First-principles data

rev-vdW-DF2 gives ZrCl2 adsorbate on D0₂₃-type ZrAl3(110), Al termination a d(Zr_ads–Al_surf), shortest of 2.82 angstrom, a d(Cl_ads–Al_surf), shortest of 2.54 angstrom and a d_max(Zr-Cl) within the adsorbate of 2.48 angstrom.